Computed values

When ordered PtS$_{1.5}$Se$_{0.5}$ [Cm] is calculated with r²SCAN+D3(BJ)+SOC, the calculated electronic band gap is 0.57 eV.
When WNbC$_2$ [Imm2] is calculated with DFT (LDA) (remark: doubtful: it includes the strain energy of another functional's geometry), the WC–NbC mixing energy (P$\bar{6}$m2 endmembers as reference) is 5.436 meV per atom.
When the (110) surface of Fe3Co2Ni3 [P4mm] (3.4 Å film) is calculated with SevenNet-l3i5 (machine-learned potential), the surface energy γ is 1.39 J m-2.
When Al$_2$CuTi [P4/mmm] is calculated with DFT-PBEsol, the atomic volume is 14.3 Å³ per atom.
We ran TPSS on a 2D sheet of SnTeS$_4$ [Pmn2$_1$] (1 ML) and found that its EA is 5.06 eV.
When ZrGe$_5$N$_8$ [I$\bar{4}$] is calculated with DFT-PBEsol, the electron band mass is 0.22 m_e.
We ran WC on Sb substituting for Ge (next to 3 Ge and 1 Si) in GeSi3 [Pm] (1 in 8) (remark: doubtful: it includes the strain energy of another functional's geometry) and found that its ΔE$_{sub}$ is 0.80 eV.
We ran r²SCAN+D3(BJ)+SOC on Se$_{\mathrm{N}}$ (next to 4 Hf, 1 Nb and 1 Zr) in NbZr$_3$HfN$_5$ [I4mm] (1 in every 25 substituted) and found that its density of states N(E) averaged over approximately E$_F$ ± 0.4 eV is 0.328 states/eV per atom.
We ran DFT-PBEsol on TiBe$_{12}$ [C2/m] (remark: doubtful: it relaxed to a cell whose proportions differ from the given one's by over 8%) and found that its density of states N(E) averaged over approximately E$_F$ ± 0.4 eV is 0.210 states/eV per atom.
When Ag$_3$Sc$_3$Te$_2$Se$_4$ [C2/m] is calculated with PET-MAD-S 1.6+D3(BJ) (machine-learned potential), the bulk modulus B is 65 GPa.
We ran PET-OMat-S+D3(BJ) (machine-learned potential) on a neutral Sb vacancy (site 3 of 3) in Al4AsSb3 [I-42m] (32-atom cell, from the pure elements) and found that its ΔE$_f$ is 3.35 eV.
When the ZnCuLaMg (110) surface [F$\bar{4}$3m] (9.7 Å thick layer) is calculated with HISS (remark: doubtful: it includes the strain energy of another functional's geometry), the surface energy γ is 0.97 J m-2.
When CuCa$_3$N$_2$O [P4/mmm] is calculated with DFT-PBEsol (remark: without LO-TO splitting), the ω$_{max}$(Γ) is 687 cm-1.
When vanadium at the titanium position (site 6 of 6) in Ti$_2$CN [P3m1] (1 in every 24 substituted) is calculated with DFT-PBEsol, the ΔE$_{sub}$ is 1.61 eV.
When Ti$_{\mathrm{Sn}}$ in a sheet of SnZrHfS$_6$ (1 in every 4 substituted) is calculated with HSEsol, the EA is 5.57 eV.
When Va$_{\mathrm{Ga}}^{×}$ (site 2 of 3) in Al$_3$Ga$_3$N$_5$P [Pm] (24 atoms per supercell) is calculated with DFT-HSE06, the calculated HOMO-LUMO gap is 0.368 eV, the total magnetic moment per cell is 1 μB and the highest spin moment of any atom is 0.537 μB.